We ran r2SCAN on an O atom (bonded to 1 Ga and 3 Zn; 3.17 Å from the defect) at an O vacancy holding two H (charge +2; as one H on metal and a hydroxyl; the missing O was bonded to 1 Ga and 3 Zn; nearest metals Ga at 1.8 Å, Zn at 2.1 Å, Zn at 2.3 Å, Zn at 2.8 Å and Zn at 3.3 Å) in amorphous indium gallium zinc oxide with an atomic ratio of In:Ga:Zn = 1:3:6 (remark: such values missed their lab check; a learned potential made the glass; the structure isn't a minimum in HSE06) and found that its quadrupole coupling C_Q of ¹⁷O is -2.71 MHz and its field-gradient asymmetry η is 0.75.

We ran r2SCAN on an O atom (bonded to 2 Ga and 1 Zn at 1.86 to 1.98 Å) in amorphous InGaZnO4 generated with a cooling rate of 3 K/ps (quenched structure 4, no defects) (remark: such values missed their lab check; a learned potential made the glass) and found that its quadrupole coupling C_Q of ¹⁷O is 5.08 MHz and its field-gradient asymmetry η is 0.49.

When an O atom (bonded to 4 In; 3.32 Å from the defect) at an O vacancy holding one H (charge -1; as H on metal; the missing O was bonded to 2 In and 2 Zn; nearest metals Ga at 1.6 Å, In at 1.6 Å, Zn at 2.1 Å, Ga at 3.2 Å and Zn at 3.4 Å) in amorphous indium gallium zinc oxide with an atomic ratio of In:Ga:Zn = 3:1:1 is calculated with HSE06 on r²SCAN geometries (remark: such values missed their lab check; a learned potential made the glass; it may ionize in a larger cell; metals trap two of the electrons, and in HSE06 such forms are almost never as stable as charge +1), the quadrupole coupling C_Q of ¹⁷O is -2.26 MHz.

When an O atom (bonded to 1 In, 1 Ga and 1 Zn at 1.87 to 2.13 Å) in amorphous indium gallium zinc oxide with an atomic ratio of In:Ga:Zn = 2:1:1 (quenched structure 1, no defects) is calculated with r²SCAN with semicore states (remark: such values missed their lab check; a learned potential made the glass), the quadrupole coupling C_Q of ¹⁷O is 4.89 MHz.